First-principles data

crystal, symmetry, system, theory, result
BaCu2O4, I4_1/a, at T = 600 K, r²SCAN, cubic-to-harmonic force ratio in percent at classical thermal displacements 23; percentage contribution of four-phonon processes to the scattering of heat-carrying phonons 9; 100 × κ_C/(κ_P + κ_C) 12
TiBr2, P-3m1, at 300 K, r2SCAN+U+rVV10, lattice thermal conductivity 5.4 W/(m K); isotopically pure lattice thermal conductivity 5.5 W/(m K); κ_ph with boundary scattering for 100 nm grains 4.1 W/(m K); lattice heat diffusivity 3.7 mm²/s; isochoric heat capacity per unit volume 1.46 MJ/(m³ K); heat-capacity-weighted phonon–phonon linewidth in per cent of frequency 1.1
ZrTiN2, P4/mmm, -, r²SCAN, electron–phonon mass-enhancement parameter λ 1.05; Σλ_ν/λ for the three lowest phonon branches (ν = 1–3) 60 %; superconducting transition temperature 17 K; superconducting Tc from anisotropic theory 18 K; McMillan T_c 18 K; Allen-Dynes superconducting critical temperature 19 K
MnGa2WO8, Cmmm, at 600 K, r2SCAN+U, "κ_L,a 4.3 W/(m K); LTC along the b-axis 2.6 W/(m K); lattice thermal conductivity κ_l in the c direction 4.7 W/(m K)"
C5H5N2NaO4, P-1, hole carriers, r2SCAN + SOC, Seebeck coefficient S at T = 900 K and doping concentration 1e+18 cm⁻³ 750 μV/K; Seebeck coefficient S at T = 900 K and doping concentration 1e+19 cm⁻³ 552 μV/K; Seebeck coefficient S at T = 900 K and doping concentration 1e+20 cm⁻³ 354 μV/K; Seebeck coefficient S at T = 900 K and doping concentration 1e+21 cm⁻³ 159 μV/K
CdGeAsP, Cc, -, HSE06 + SOC, relaxation-time-normalized electrical conductivity of the undoped crystal at 600 K 7.7e-05 ×10¹⁸ per Ω m s; relaxation-time-normalized electrical conductivity of the undoped crystal at 900 K 0.0049 ×10¹⁸ per Ω m s
PtCu7, Fm-3m, -, r²SCAN, phonon free energy at 50 K 30 meV atom⁻¹; phonon free energy at 100 K 27 meV atom⁻¹; phonon free energy at 200 K 8 meV atom⁻¹; phonon free energy at 298 K -21 meV atom⁻¹; phonon free energy at 600 K -154 meV atom⁻¹; phonon free energy at 1000 K -390 meV atom⁻¹
CaMg5Bi4, P-3m1, -, r2SCAN and r2SCAN+rVV10, highest LO frequency of the IR-active modes 245 cm⁻¹